DFT results

Q: What does PBEsol ΔSCF on r2SCAN+rVV10 geometries give for a C atom (in C4H12NSi; bonded to 3 H and C; one of 2 alike) of the adsorbed product of the step O-H* + SiH2(NEt2)2 → O-SiH2(NEt2)* + HNEt2 on α-cristobalite SiO₂ (101) with silanol number α_OH = 4.9 nm⁻² (single silanols) (surface coverage 0.61 nm⁻²) (remark: its lab check passed, but had no case like this; the product may have lower forms)?
A: The binding energy E_b of the carbon 1s level with respect to the vacuum level of the surface without adsorbates (calibrated to one measured line) is 290.36 eV.